Calculated properties

Crystal	Symmetry	System	Method	Remark	Surface energy [J/m²]	measured
vanadium cobalt silicide VCoSi	F-43m	(1 1 0) facet, 11.4 Å film	DFT-PBEsol	-	2.99	-
GeSi2N4(1 0 0) surface	P21/m	13.5 Å film	DFT (LDA)	doubtful: it includes the strain energy of another functional's geometry	2.34	-
rock salt magnesium sulphide(0 0 1) surface	Fm-3m	10.4 Å film	LDA (VWN)	doubtful: it includes the strain energy of another functional's geometry	0.60	-
D03 triiron aluminide(1 1 0) surface	-	4.0 Å film	DFT (LDA)	doubtful: it includes the strain energy of another functional's geometry	2.80	-
cotunnite-type strontium hydride(0 0 1) surface	Pnma	14.4 Å film	DFT-PBEsol	-	0.62	-
L12 AuCu3(1 1 1) surface	Pm-3m	10.9 Å film	PBE+D3(BJ)	doubtful: it includes the strain energy of another functional's geometry	1.89	-
W-Al compound WAl12	Im-3	(0 0 1) facet, 7.5 Å film	DFT-PBEsol	-	1.31	-
Pt-Al compound Pt2Al3	P-3m1	(10-10) facet, 7.3 Å film	DFT (LDA)	doubtful: it includes the strain energy of another functional's geometry	2.32	-
rutile germania(1 0 0) surface	P42/mnm	6.6 Å film	DFT-PBE	-	0.80	-
double perovskite LiSr2ReO6(1 0 0) surface	I4/m	8.3 Å film	MACE-MPA-0 (machine-learned potential)	-	0.95	-
Mg2PBr(11-20) surface	R3m	16.9 Å film	DFT (LDA)	doubtful: it includes the strain energy of another functional's geometry	0.42	-
Au-In-Sn compound AuInSn	R-3m	(0001) facet, 22.9 Å film	PBE+D3(BJ)	doubtful: it includes the strain energy of another functional's geometry	0.71	-
ThCr2Si2-type BaRu2As2(1 0 1) surface	-	4.0 Å film	DFT-PBE	-	1.17	-
rhombohedral bismuth(11-20) surface	-	13.6 Å film	DFT-PBEsol	-	0.49	Bi (phase not stated): mean surface energy 0.5 J/m² (513 K)
zinc-blende GaN	F-43m	(110) surface, 9.6 Å film	PET-OMat-S (machine-learned potential)	-	1.74	-
K2PtC2	P-3m1	(11-20) surface, 5.1 Å film	PET-OMat-S (machine-learned potential)	-	0.26	-
GaAlAsSb(11-20) surface	P3m1	6.3 Å film	DFT-r2SCAN	-	0.61	-
Al5P2As3(11-20) surface	R3m	4.0 Å film	AM05	doubtful: it includes the strain energy of another functional's geometry	0.67	-
LaSi2NbO8(1 0 0) surface	I-4m2	10.3 Å film	MACE-MPA-0 (machine-learned potential)	-	0.39	-
marcasite iron ditelluride(0 1 0) surface	-	15.6 Å film	RPBE	doubtful: it includes the strain energy of another functional's geometry	0.66	-
Cd2HgF6	Immm	(100) surface, 3.8 Å film	DFT-PBEsol	-	0.44	-
baddeleyite-type hafnia(0 1 0) surface	-	10.3 Å film	vdW-DF-cx	doubtful: it includes the strain energy of another functional's geometry	2.92	-
beta-potassium bismuth sulfide(11-20) surface	-	8.3 Å film	MACE-MPA-0 (machine-learned potential)	-	0.27	-
clinopyroxene MgGeO3	C2/c	(001) surface, 10.2 Å film	vdW-DF2	doubtful: it includes the strain energy of another functional's geometry	1.22	-
delafossite LaCuO2(10-10) surface	-	6.7 Å film	WC	doubtful: it includes the strain energy of another functional's geometry	1.42	-
Cr	Im-3m	(111) surface, 6.5 Å film	ADP (force field)	-	2.46	Cr (bcc, Im-3m): mean surface energy 2.32 J/m² (best value, extrapolated to 0 K)
Co-Ni-Al compound CoNi2Al3	P-3m1	(10-10) facet, 7.0 Å film	PET-MAD-S 1.6 (machine-learned potential)	-	2.22	-
AuSn2	Pbca	(100) surface, 10.4 Å film	DFT-r2SCAN	-	0.63	-
tantalum selenide Ta2Se	P4/nmm	(1 0 0) facet, 8.4 Å film	DFT-PBEsol	-	2.13	-
NiZnGa4	C2/m	(100) surface, 6.7 Å film	DFT (LDA)	doubtful: it includes the strain energy of another functional's geometry	1.03	-
AuCd	P-6m2	(11-20) surface, 6.1 Å film	PET-MAD-S 1.6 (machine-learned potential)	-	0.60	-
GeSi3C3Sn(11-20) surface	P3m1	8.4 Å film	PET-OMat-S (machine-learned potential)	-	0.85	-